First-principles data

Within DFT-HSE06, the point defect Pt$_\text{Si}$ in Si (lowest-energy structure taken separately for each charge) (remark: the spin is unsure) is found to have a defect level E(+1/0) − E$_v$, hydrostatic strain with ΔV/V₀ = -1.5% of 0.325 eV, a defect level E(+1/0) − E$_v$, hydrostatic strain with ΔV/V₀ = +1.5% of 0.341 eV, a charge transition level ε(+1/0) relative to the VBM at -2% biaxial strain in the (001) plane, most favorable defect orientation of 0.048 eV, a charge transition level ε(+1/0) relative to the VBM at +2% biaxial strain in the (001) plane, most favorable defect orientation of 0.110 eV, a CTL (+1/0) from the valence band edge at -1% strain, [110] uniaxial loading, most favourable orientation of 0.209 eV and a CTL (+1/0) from the valence band edge at +1% strain, [110] uniaxial loading, most favourable orientation of 0.260 eV.
F on O's site in cubic Sc2O3 (space group Ia-3) (in its lowest form at each charge) was studied in DFT-HSE06 (remark: the supercell may bias an open shell's anisotropy; not checked against measurements), where its defect level E(+1/0) − E$_v$, hydrostatic strain with ΔV/V₀ = -1.5% equals 5.337 eV, its defect level E(+1/0) − E$_v$, hydrostatic strain with ΔV/V₀ = +1.5% equals 5.251 eV, its charge transition level ε(+1/0) relative to the VBM at -2% biaxial strain in the (001) plane, most favorable defect orientation equals 5.299 eV, its charge transition level ε(+1/0) relative to the VBM at +2% biaxial strain in the (001) plane, most favorable defect orientation equals 5.127 eV, its CTL (+1/0) from the valence band edge at -1% strain, [110] uniaxial loading, most favourable orientation equals 5.290 eV and its CTL (+1/0) from the valence band edge at +1% strain, [110] uniaxial loading, most favourable orientation equals 5.260 eV.
F on O's site next to N on O's site in monoclinic ZrO2 (space group P21/c) (in its lowest form at each charge) was studied in DFT-HSE06 (remark: the supercell may bias an open shell's anisotropy; unreliable, as a carrier is only weakly bound; not checked against measurements), where its defect level E(0/-1) − E$_v$, hydrostatic strain with ΔV/V₀ = -1.5% equals 5.273 eV, its defect level E(0/-1) − E$_v$, hydrostatic strain with ΔV/V₀ = +1.5% equals 5.203 eV, its (0/-1) charge transition level above the VBM at -2% biaxial strain in the (001) plane equals 5.380 eV, its (0/-1) charge transition level above the VBM at +2% biaxial strain in the (001) plane equals 5.133 eV, its defect level E(0/-1) − E$_v$, uniaxially stressed along [100] to -1% strain equals 5.279 eV and its defect level E(0/-1) − E$_v$, uniaxially stressed along [100] to +1% strain equals 5.180 eV.
Within DFT-HSE06, the C$_\text{N}$-O$_\text{N}$ associate in AlN (lowest-energy structure taken separately for each charge) (remark: the pair may not be bound; not checked against measurements) is found to have a defect level E(+2/+1) − E$_v$, hydrostatic strain with ΔV/V₀ = -1.5% of 0.185 eV, a defect level E(+2/+1) − E$_v$, hydrostatic strain with ΔV/V₀ = +1.5% of 0.235 eV, a (+2/+1) charge transition level above the VBM at +2% biaxial strain in the (001) plane of 0.052 eV, a CTL (+2/+1) from the valence band edge at -1% strain, [100] uniaxial loading, most favourable orientation of 0.279 eV and a CTL (+2/+1) from the valence band edge at +1% strain, [100] uniaxial loading, most favourable orientation of 0.197 eV.
The point defect N$_\text{i}$ in baddeleyite-type HfO$_2$ (lowest-energy structure taken separately for each charge) was studied in DFT-HSE06 (remark: the supercell may bias an open shell's anisotropy; not checked against measurements), where its defect level E(+2/+1) − E$_v$, hydrostatic strain with ΔV/V₀ = -1.5% equals 1.973 eV, its defect level E(+2/+1) − E$_v$, hydrostatic strain with ΔV/V₀ = +1.5% equals 2.069 eV, its (+2/+1) charge transition level above the VBM at -2% biaxial strain in the (001) plane equals 2.026 eV, its (+2/+1) charge transition level above the VBM at +2% biaxial strain in the (001) plane equals 2.076 eV, its defect level E(+2/+1) − E$_v$, uniaxially stressed along [100] to -1% strain equals 2.015 eV and its defect level E(+2/+1) − E$_v$, uniaxially stressed along [100] to +1% strain equals 2.012 eV.
The As$_\text{N}$-V$_\text{N}$ associate in GaN (lowest-energy structure taken separately for each charge) was studied in DFT-HSE06 (remark: its two charges lie on unlike sites or axes; not checked against measurements), where its defect level E(+1/0) − E$_v$, hydrostatic strain with ΔV/V₀ = -1.5% equals 2.693 eV, its defect level E(+1/0) − E$_v$, hydrostatic strain with ΔV/V₀ = +1.5% equals 2.745 eV, its (+1/0) charge transition level above the VBM at -2% biaxial strain in the (001) plane equals 2.612 eV, its (+1/0) charge transition level above the VBM at +2% biaxial strain in the (001) plane equals 2.642 eV, its CTL (+1/0) from the valence band edge at -1% strain, [100] uniaxial loading, most favourable orientation equals 2.649 eV and its CTL (+1/0) from the valence band edge at +1% strain, [100] uniaxial loading, most favourable orientation equals 2.705 eV.
Within DFT-HSE06, the point defect Cu$_\text{Si}$ in zinc-blende Si$_{0.5}$Ge$_{0.5}$ (atomically ordered alloy, global-minimum geometry for each charge state q) (remark: the spin is unsure; not checked against measurements) is found to have a defect level E(0/-1) − E$_v$, hydrostatic strain with ΔV/V₀ = -1.5% of 0.305 eV, a defect level E(0/-1) − E$_v$, hydrostatic strain with ΔV/V₀ = +1.5% of 0.319 eV, a charge transition level ε(0/-1) relative to the VBM at -2% biaxial strain in the (001) plane, most favorable defect orientation of 0.317 eV and a charge transition level ε(0/-1) relative to the VBM at +2% biaxial strain in the (001) plane, most favorable defect orientation of 0.081 eV.
Within DFT-HSE06, Mn on Y's site in cubic Y2O3 (in its lowest form at each charge) (remark: the supercell may bias an open shell's anisotropy; not checked against measurements) is found to have a defect level E(0/-1) − E$_v$, hydrostatic strain with ΔV/V₀ = -1.5% of 2.866 eV, a defect level E(0/-1) − E$_v$, hydrostatic strain with ΔV/V₀ = +1.5% of 2.635 eV, a charge transition level ε(0/-1) relative to the VBM at -2% biaxial strain in the (001) plane, most favorable defect orientation of 2.936 eV, a charge transition level ε(0/-1) relative to the VBM at +2% biaxial strain in the (001) plane, most favorable defect orientation of 2.650 eV, a CTL (0/-1) from the valence band edge at -1% strain, [110] uniaxial loading, most favourable orientation of 2.826 eV and a CTL (0/-1) from the valence band edge at +1% strain, [110] uniaxial loading, most favourable orientation of 2.732 eV.